Calculated properties

With r2SCAN+rVV10, we obtain for KNb2O3N (Pm, #6) (without spin polarization) a volume per atom of 15.3 Å³/atom.
With DFT-PBE, we obtain for CrWO4 (C2/m) a volume per atom of 10.6 Å³/atom.